First-principles data

formula  space group  system  theory  calculated band gap [eV]
tetragonal BaCuPSe4  I-4  with the lattice vectors of BaCuPS4  PBEsol+D3(BJ)  0.81
tetragonal La2FeIr4Pb3  P-4m2  -  PBEsol+SOC  0.00
monoclinic C12H12S4  P2_1/c  -  r²SCAN+D4  1.58
SrAlB2O6  R-3  at 8 GPa  r2SCAN  0.00